Calculated properties

When Ge(Sb) in monoclinic Ag1 Ge1 O5 Sb1 (space group #15) is calculated with r2SCAN with HSE06 band edges (remark: further charges may be stable), the number of singly occupied orbitals in the 0 charge state is 1 and the number of singly occupied orbitals in the -1 charge state is 0.00.
We ran HSE on the (11-2) facet of monoclinic As2 O8 Si1 Sr1 (space group #12) (outermost layer O, subsurface O, from the bulk band edges) and found that its valence band maximum below the vacuum level is 9.08 eV.
We ran r2SCAN with HSE06 band edges on V(K) in orthorhombic Cd1 K2 O2 (space group #60) (under the most favorable growth conditions for the defect) (remark: further charges may be stable) and found that its formation energy (EF = Eg/2) is 0.98 eV.
When C on O's site next to Zr on Si's site in α-quartz SiO2 (space group P3221) is calculated with HSE (remark: C_O–Zr_Si(-1) has rearranged away from the named sites), the Eb (C(O) (q = -1) + Zr(Si) (q = 0) → (C(O)–Zr(Si)) (q = -1), positive = bound) is 0.52 eV.